Simulation summary

Calculations on the band of the C-H stretch of CH bonded to two C and Rh (the lower in wavenumber of 2 such; one mode per cell) at the reacting site after the step RuCp2 → Ru(C5H5)* + C5H5* on bare Rh(111) (1.0 nm² cell) with r²SCAN+rVV10 (remark: the product may have lower forms) yield a mean length of the stretching bonds of 1.089 Å and a Cartesian force constant between the bond's two atoms (along the bond) of 31.3 eV/Å².
Calculations on the band of the antisymmetric C-H stretch of CH2 bonded to C and N (mixed with the C-H stretch of CH3 bonded to N; 2 modes per cell) at the reacting site after the step N-Hf(NH2)(NEtMe)2* + NH3 → N-Hf(NH2)2(NEtMe)* + HNEtMe (earlier: Hf(NEtMe)4 binds at N-H and loses NEtMe as HNEtMe, then NH3 replaces the grafted group's NEtMe with NH2, releasing HNEtMe) on β-phase Si3N4 (0001) surface with areal densities of 6.0 NH2/nm² and 6.0 NH/nm² (1.5 nm² cell) with r²SCAN+rVV10 (remark: the product may have lower forms) yield a mean length of the stretching bonds of 1.106 Å, a Cartesian force constant between the bond's two atoms (along the bond) of 25.9 eV/Å² and a share of the named motion in the band of 62 %.
With rev-vdW-DF2, we obtain for the band of the symmetric C-H stretch of CH3 bonded to Si (2 modes per cell) at the reacting site after the step SiMe3* → SiMe2* + Me* (earlier: SiMe3(NMe2) dissociates at its bond to NMe2) on bare Ir(111) (1.0 nm² cell) (remark: the product may have lower forms) a mean length of the stretching bonds of 1.105 Å.
Calculations on the band of the Mo-O stretch of O bonded to Mo (one mode per cell) at the reacting site before the step O-H* + O-MoO2Cl* → (O)2MoO2* + HCl (earlier: MoO2Cl2 binds at O-H and loses Cl as HCl) on hydroxylated m-HfO2(001) surface at a bridging OH coverage of 7.6 nm⁻² (1.1 nm² cell) with rev-vdW-DF2 yield a mean length of the stretching bonds of 1.702 Å.
Calculations on the band of the antisymmetric C-H stretch of CH3 bonded to Al (2 modes per cell) at the reacting site after the step AlMe2(OiPr) → AlMe(OiPr)* + Me* on clean Mo(110) surface (1.1 nm² cell) with r²SCAN+rVV10 (remark: the product may have lower forms) yield a mean length of the stretching bonds of 1.095 Å and a Cartesian force constant between the bond's two atoms (along the bond) of 29.9 eV/Å².
Calculations on the band of the C-H stretch of CH3 bonded to Si (the higher in wavenumber of 2 such; one mode per cell) at the reacting site after the step SiMe3* → SiMe2* + Me* (earlier: SiMe3(NMe2) dissociates at its bond to NMe2) on clean Ru(0001) surface (1.0 nm² cell) with r²SCAN+rVV10 (remark: the product may have lower forms) yield a mean length of the stretching bonds of 1.095 Å and a Cartesian force constant between the bond's two atoms (along the bond) of 29.9 eV/Å².
With r²SCAN+rVV10, we obtain for the band of the C-C stretch of CH bonded to two C and Hf (2 modes per cell) at the reacting site after the step O-H* + (O)2Hf(C5H5)(NMe2)* → (O)3Hf(C5H5)* + HNMe2 (earlier: HfCp(NMe2)3 binds at O-H and loses NMe2 as HNMe2, then the grafted group loses NMe2 as HNMe2 to another O-H) on amorphous SiO2 surface model (OH coverage = 4.1 nm⁻²) (1.5 nm² cell) (remark: one small patch, and a learned potential made the glass; the product may have lower forms) a mean length of the stretching bonds of 1.416 Å and a Cartesian force constant between the bond's two atoms (along the bond) of 29.0 eV/Å².
With DFT-PBEsol, we obtain for the band of the Si-N stretch of N bonded to two C and Si (mixed with the N-C stretch of CH3 bonded to N; N-C stretch of CH2 bonded to C and N; one mode per cell) at the reacting site after the step Si-H* + Hf(NEtMe)4 → Si-NEtMe* + HfH(NEtMe)3 on H-terminated Si(100)-(2×1) (one H per dimer atom) (1.2 nm² cell) (remark: the product may have lower forms) a mean length of the stretching bonds of 1.737 Å.
Calculations on the band of the Al-O stretch of OH bonded to two Al (5 modes per cell) at the reacting site before the step O-H* + O-HfCl3* → (O)2HfCl2* + HCl (earlier: HfCl4 binds at O-H and loses Cl as HCl) on hydroxylated alpha-Al2O3 (0001) carrying 15.3 × 10¹⁴ bridging OH/cm² (1.4 nm² cell) with rev-vdW-DF2 yield a mean length of the stretching bonds of 1.815 Å.
Calculations on the band of the antisymmetric C-H stretch of CH3 bonded to Si (6 modes per cell) at the reacting site after the step O-H* + SiMe3(NMe2) → O-SiMe3* + HNMe2 on amorphous InGaZnO4 surface model (OH coverage = 6.9 nm⁻²) (1.2 nm² cell) with DFT-PBEsol (remark: one small patch, and a learned potential made the glass; the product may have lower forms) yield a mean length of the stretching bonds of 1.105 Å.
Calculations on the band of the symmetric Mo-Cl stretch of Cl bonded to Cu and Mo (one mode per cell) at the reacting site after the step MoO2Cl2 → MoOCl2* + O* on clean Cu(111) surface (0.9 nm² cell) with DFT-PBEsol (remark: the product may have lower forms) yield a mean length of the stretching bonds of 2.297 Å.
Calculations on the band of the S-H stretch of weakly hydrogen-bonded SH bonded to three Zn (2 modes per cell) on sphalerite-type ZnS(110) with a 2:1 mix of molecular and dissociated (SH + H) H2S, totaling one molecule per surface Zn (1.2 nm² cell) with rev-vdW-DF2 yield a mean length of the stretching bonds of 1.365 Å.
Calculations on the band of the Ge-H stretch of GeH bonded to three Ge (5 modes per cell) at the reacting site before the step Ge-H* + Hf(NMe2)4 → Ge-Hf(NMe2)3* + HNMe2 on Ge(111), with one H on each top Ge atom (1.2 nm² cell) with r²SCAN+rVV10 yield a mean length of the stretching bonds of 1.545 Å and a Cartesian force constant between the bond's two atoms (along the bond) of 14.8 eV/Å².
With DFT-PBEsol, we obtain for the band of the antisymmetric C-H stretch of CH3 bonded to N (the lower in wavenumber of 2 such; 5 modes per cell) at the reacting site after the step O-H* + Hf(NMe2)4 → O-Hf(NMe2)3* + HNMe2 on AlN(10-10) slab with a single H adsorbed on every top-layer N and a single OH on every top-layer Al (0.9 nm² cell) (remark: the product may have lower forms) a mean length of the stretching bonds of 1.115 Å.